Pd<sub>8</sub>Te<sub>2</sub>S (C2/m) by HSE06 => calculated band gap with spin-orbit coupling 0.00 eV
La<sub>3</sub>Au<sub>2</sub>N (C2/c) by r2SCAN => volume 26.1 Å³ per atom
LaAg<sub>2</sub>As<sub>2</sub> (I4/mmm) by r2SCAN => field gradient Vzz (As) 19.4 ×10²¹ V/m², field gradient's asymmetry (As) 0.00, quadrupole coupling size (As) 146 MHz, highest NQR line (As) 72.8 MHz
Pt<sub>12</sub>Zn<sub>3</sub>Al (P4/mmm) by r2SCAN => formation energy -0.45 eV per atom